Calculated properties

compound; space group; case; functional; theoretical E_gap [eV]
tetragonal Co2Pt4AuCu; No. 99; -3% (110) biaxial strain; HSE06; 0.00
La3CuTiS7; P63; -; HSE06; 2.64
BAl3P3As; P3m1; -; HSE06; 1.33
cubic Na4HF3; No. 221; -; B1WC; 6.56
Hf4Co3Au; Pm; on the lattice of Hf4Pt3Au; PBEsol; 0.00
tetragonal Ta2CrFe; No. 123; -; PBEsol; 0.00
Fe6Co; R-3m; at 1.5 GPa; r2SCAN; 0.00
trigonal Ti3VC2P2; No. 164; -; PBEsol+DMFT; 0.00
trigonal PtIr2Si2; No. 164; -; HSE06; 0.00
tetragonal Pb2SnSiAs4; No. 82; -; r2SCAN; 0.30
tetragonal TiCoNiAl; No. 129; -; HISS; 0.00
TaNi3; P21/m; -; OFR2; 0.00
trigonal MgCdZn4Se6; No. 156; -1.5% strain applied along the [1-100] axis; LDA; 0.66
monoclinic C6F4I2; No. 14; -; rVV10; 2.58
orthorhombic Zr3SiP; No. 63; -; HSEsol; 0.00
CdLa2MnO6; R-3; -; HSE06; 3.42
monoclinic GaVO4; No. 12; at the lattice parameters of GaNbO4; HSE06; 3.49
calcium ferrite-type CaAl2O4; -; pressure: 4 GPa; LC-ωPBE; 12.65
monoclinic Sc3GaAl2N6; No. 8; +0.8% strain applied along the [001] axis; HSE06; 3.51
monoclinic BaC2; No. 12; at the lattice parameters of CaC2; DD-PBE0; 2.48
trigonal BaOsGeO6; No. 149; -; HSE06; 1.50
LaHI2; R3m; -; mTASK; 4.43
TaNb3As4Se4; C2; at 10 GPa; HSEsol; 0.00
Ti5Mo4; P-3m1; +2.4% biaxial strain in the (10-10) plane, other dimensions held; HSE03; 0.00